tetragonal CrRhPt2 in I-4m2, no. 119
functional: DFT (r2SCAN)
DOS at E_F with SOC: 1.03 per eV per atom
atomization energy per atom with SOC: 5.01 eV atom⁻¹

hexagonal LaPt3Al2 in P6/mmm, no. 191
functional: DFT (r2SCAN)
ΔH_f: -1.19 eV atom⁻¹

monoclinic Ag2PbTiF8 in P2/m, no. 10
functional: DFT (r2SCAN)
average net Bader charge per Ag atom: 0.82 e
average net Bader charge per Pb atom: 1.64 e
average net Bader charge per Ti atom: 2.53 e
average net Bader charge per F atom: -0.73 e

rhombohedral Ni2Ge3S3 in R-3, no. 148
functional: DFT (r2SCAN)
atomic volume: 17.1 A^3/atom

monoclinic BaGa2Si2O8 in C2/c, no. 15
functional: r2SCAN+SOC
magnitude of the valence-band spin splitting: 0.00 meV
valence-band spin-splitting coefficient α: 0.00 eV Å
SOC-induced conduction-band spin splitting: 0.00 meV
spin-splitting strength α in the conduction band: 0.00 eV Å

triclinic C4H14F4N2O2V in P-1, no. 2
functional: r2SCAN+rVV10
second-order elastic constant C11: 58.7 GPa
second-order elastic constant C12: 26.0 GPa
second-order elastic constant C13: 16.7 GPa
second-order elastic constant C22: 66.8 GPa
second-order elastic constant C23: 22.3 GPa
second-order elastic constant C33: 68.4 GPa

tetragonal TiRuIr6 in P4/mmm, no. 123
functional: DFT (r2SCAN)
ratio of absorption cross-section to particle volume for a small sphere suspended in water at wavelengths of 400 to 700 nm: 7.2 μm²/μm³
ratio of absorption cross-section to particle volume for a small sphere suspended in water at wavelengths of 700 to 1350 nm: 2.7 μm²/μm³

monoclinic C32H20Cl4Cu2N2O8 in C2/m, no. 12
functional: r2SCAN+rVV10
energy separation to the next valence band of the same spin: 0.48 eV

Rb2Tl2PtO6 in C2/m
functional: DFT (r2SCAN)
electron m* at 16° relative to the c axis: 0.59 mₑ
effective electron mass m*_e (⊥ to that direction): 0.66 mₑ

cubic K2YbCuCl6 in Fm-3m, no. 225
functional: r2SCAN+rVV10
plasma frequency: 0.76 eV
Fermi velocity v_F (rms): 1.00 ×10⁵ m/s
product of resistivity and mean free path: 94.4 ×10⁻¹⁶ Ω m²
spin polarization of the current: -100 %

monoclinic La4CoBi in C2/m, no. 12
functional: DFT (r2SCAN)
atomic volume: 30.9 A^3/atom

UZrRh6 in P4/mmm
functional: DFT (r2SCAN)
atomic volume: 15.5 A^3/atom